First-principles data

* bare W(110), reaction HfI4 → HfI4* (between the inhibitors) at a full inhibitor layer of (dimethylamino)trimethylsilane (bound by SiMe3(NMe2) → SiC5H14N* + ½ H2; 2.0 per nm²), 1.48 nm² cell, gas at 10 Pa: transition-state theory on optB88-vdW//r²SCAN+rVV10 (remark: not checked against measurements; from a constrained structure, not a true saddle; other bonds change too; the inhibitors move aside, over an unknown barrier; the top may be a constrained point on the way into the layer; with estimated vibrations) log kb (base 10, backward reaction, s⁻¹) at 250 °C -4.7